Calculated properties

## Pt$_{3}$Zr$_{2}$Mg$_{2}$ [R$\bar{3}$m]
r²SCAN results
density: 10.12 g/cm³
mean distance to the nearest neighbour: 2.722 Å
lattice constant a: 4.653 Å
lattice constant c: 21.43 Å
mean distance from the Zr site to its 13 nearest neighbours: 3.054 Å

## Al$_{2}$Cu$_{3}$Ru$_{2}$Nb [P3m1]
r²SCAN results
density: 7.903 g/cm³
mean distance to the nearest neighbour: 2.499 Å
lattice constant a: 4.092 Å
lattice constant c: 7.821 Å
mean distance from the Ru site to its 11 nearest neighbours: 2.698 Å